Calculated properties

C [Fd-3m], recoiling C atom, bonded to 4 C, 184-atom cell at 0 K, kicked along [-1 -0.52 -0.09], 43° from pointing at a bonded neighbour, on a line that passes 0.8 Å from the C atom 2.4 Å ahead / r²SCAN molecular dynamics / maximum kinetic energy of any atom other than the PKA at a recoil energy of 39.1 eV 10.1 eV / maximum kinetic energy of any atom other than the PKA at a recoil energy of 42.8 eV 12.8 eV
AlN (aluminum nitride) [P6₃mc, #186], recoiling Al atom, B4 (wurtzite) structure, knock-on atom with 4 bonds to N, 192-atom box at 0 K, knock-on direction [-0.51 0.89 -0.38 -1], 42° from aiming at a first neighbour, N atom at forward distance 4.3 Å and lateral offset 0.5 Å / r²SCAN molecular dynamics / maximum kinetic energy of any atom other than the PKA at a recoil energy of 35.7 eV 4.2 eV / maximum kinetic energy of any atom other than the PKA at a recoil energy of 42.8 eV 4.9 eV / maximum kinetic energy of any atom other than the PKA at a recoil energy of 46.9 eV 5.3 eV / maximum kinetic energy of any atom other than the PKA at a recoil energy of 51.4 eV 5.6 eV
Si₃N₄ (silicon nitride), recoiling N atom, β-Si₃N₄ structure, PKA on a threefold axis, coordinated by 3 Si, 182-atom supercell, T = 0 K, recoil direction [-0.17 -0.01 0.19 -1], 70° from the direction to a bonded neighbor, impact parameter 1.2 Å with the N atom 3.8 Å ahead / r²SCAN molecular dynamics / maximum kinetic energy of any atom other than the PKA at a recoil energy of 11.9 eV 0.9 eV / maximum kinetic energy of any atom other than the PKA at a recoil energy of 14.3 eV 1.3 eV / maximum kinetic energy of any atom other than the PKA at a recoil energy of 15.7 eV 1.7 eV / maximum kinetic energy of any atom other than the PKA at a recoil energy of 17.2 eV 1.3 eV
Ge (germanium) [Fd-3m, #227], recoiling Ge atom, T = 0 K, 144 atoms, CN = 4 (Ge), initial velocity along [-1 -0.52 -0.09], 43° off the PKA→bonded neighbor vector, impact parameter b = 1.2 Å to Ge 3.8 Å ahead / r²SCAN molecular dynamics / maximum kinetic energy of any atom other than the PKA at a recoil energy of 6.91 eV 2.1 eV / maximum kinetic energy of any atom other than the PKA at a recoil energy of 8.29 eV 1.7 eV / maximum kinetic energy of any atom other than the PKA at a recoil energy of 9.95 eV 2.0 eV / maximum kinetic energy of any atom other than the PKA at a recoil energy of 11.9 eV 2.2 eV / maximum kinetic energy of any atom other than the PKA at a recoil energy of 14.3 eV 2.4 eV / maximum kinetic energy of any atom other than the PKA at a recoil energy of 15.7 eV 2.2 eV
SiO₂ (silica), recoiling O atom, α-quartz type, PKA coordinated by 2 Si, 180-atom supercell, 0 K, recoil direction [1 -0.75 -0.25 0.2], 66° from the direction to a bonded neighbor, impact parameter 1.4 Å with the O atom 3.0 Å ahead / r²SCAN molecular dynamics / maximum kinetic energy of any atom other than the PKA at a recoil energy of 11.9 eV 1.0 eV / maximum kinetic energy of any atom other than the PKA at a recoil energy of 14.3 eV 1.4 eV
SiC (silicon carbide) [F-43m, #216], recoiling C atom, PKA bonded to 4 Si, 184-atom supercell, T = 0 K, recoil about 3° off [111] and 68° from the direction to a bonded neighbor, impact parameter 1.6 Å with the Si atom 3.2 Å ahead / r²SCAN molecular dynamics / maximum kinetic energy of any atom other than the PKA at a recoil energy of 24.8 eV 1.6 eV
Si (silicon) [Fd-3m, #227], recoiling Si atom, PKA bonded to 4 Si, 144-atom supercell, T = 0 K, recoil about 3° off [-3-1-1] and 57° from the direction to a bonded neighbor, impact parameter 0.2 Å with the Si atom 4.5 Å ahead / r²SCAN molecular dynamics / maximum kinetic energy of any atom other than the PKA at a recoil energy of 20.6 eV 7.7 eV / maximum kinetic energy of any atom other than the PKA at a recoil energy of 22.6 eV 9.4 eV / maximum kinetic energy of any atom other than the PKA at a recoil energy of 24.8 eV 11.3 eV
SiGe [F-43m, #216], recoiling Ge atom, T = 0 K, 144 atoms, CN = 4 (Si), initial velocity along [1 0.08 0.09], 55° off the PKA→bonded neighbor vector, impact parameter b = 1.4 Å to Si 4.4 Å ahead / r²SCAN molecular dynamics / maximum kinetic energy of any atom other than the PKA at a recoil energy of 18.8 eV 2.6 eV / maximum kinetic energy of any atom other than the PKA at a recoil energy of 20.6 eV 3.3 eV
HfO₂ (hafnium oxide), recoiling O atom, monoclinic baddeleyite structure, axes a < b < c, β = 99°, bonded to 4 Hf, 192-atom cell at 0 K, kicked along [-1 0.34 0.28], 20° from pointing at a bonded neighbour, on a line that passes 0.7 Å from the Hf atom 2.0 Å ahead / r²SCAN molecular dynamics / maximum kinetic energy of any atom other than the PKA at a recoil energy of 11.9 eV 1.6 eV / maximum kinetic energy of any atom other than the PKA at a recoil energy of 20.6 eV 3.0 eV / maximum kinetic energy of any atom other than the PKA at a recoil energy of 24.8 eV 3.6 eV
Al2O3, recoiling O atom, corundum structure, bonded to 4 Al, 190-atom cell at 0 K, kicked along [1 -0.64 -0.36 -0.5], 54° from pointing at a bonded neighbour, on a line that passes 0.7 Å from the O atom 2.6 Å ahead / r²SCAN molecular dynamics / maximum kinetic energy of any atom other than the PKA at a recoil energy of 32.6 eV 6.6 eV / maximum kinetic energy of any atom other than the PKA at a recoil energy of 35.7 eV 7.7 eV